First-principles data

Within PBEsol on rescaled r²SCAN geometries, a free-standing (101) nanofilm (thickness 1.19 nm) of MoSi₂ (space group I4/mmm) (slab of 12 atomic layers cleaved to leave Si 0.99 Å above the underlying Mo plane on each face, upper face carrying an ordered array of 7.4 N adatoms per nm²) (remark: not checked against measurements; partly reconstructed from the ideal cut) is found to have a surface binding energy per adsorbed N atom with respect to ½ N₂ (negative if favourable, not ZPE-corrected) of -0.53 eV.
A free-standing (110) nanofilm (thickness 3.11 nm) of CuAl₂ (space group I4/mcm) (atomic layers: 29, termination: Al on both faces, as-cut spacing to next Al layer: 1.35 Å, adsorbate: ordered N on top face, coverage: 4.9 atoms/nm²) was studied in DFT-r2SCAN (remark: not checked against measurements), where its surface binding energy per adsorbed N atom with respect to ½ N₂ (negative if favourable, not ZPE-corrected) equals -0.91 eV.